| Compound | Symmetry | System | Theory | Remark | Maximum zone-center phonon frequency (no LO-TO splitting) [cm-1] |
|---|---|---|---|---|---|
| LaPbS2F | P4/nmm | - | DFT-HSE06 | without LO-TO splitting | 368 |
| MgSrCs2Br6 | Fm-3m | - | DFT-r2SCAN | without LO-TO splitting | 223 |
| RuTi2Si2 | Immm | +1.6% (001) biaxial strain | PET-OMat-S (machine-learned potential) | without LO-TO splitting | 454 |
| SrInN | P4/nmm | - | DFT-r2SCAN | without LO-TO splitting | 614 |
| ScHg2AgSe3S | Cm | - | DFT-r2SCAN | without LO-TO splitting | 333 |
| Sn2Zn2Se3Te | C2 | - | DFT-r2SCAN | doubtful: it relaxed to a cell whose proportions differ from the given one's by over 8%; without LO-TO splitting | 208 |
| SrRu3Ga2 | P6/mmm | - | DFT-r2SCAN | doubtful; without LO-TO splitting | 268 |
| Sr2O5I | C2 | - | SevenNet-0 (machine-learned potential) | without LO-TO splitting | 625 |